Crystal	Space group	Theory	Remark	top zone-centre optical mode [cm^-1]
SnTeSe₄	C2/m, no. 12	LDA	doubtful: it relaxed to a cell whose proportions differ from the given one's by over 8%; without LO-TO splitting	224
C8H8Br4	P21/c	HSE06+D3(BJ)	without LO-TO splitting	3153
GaAl₄As₅	I4̄m2, no. 119	PBEsol	without LO-TO splitting	386
Cu2HgSiS2Te2	Fmm2	PET-OMAD-S (machine-learned potential)	without LO-TO splitting	440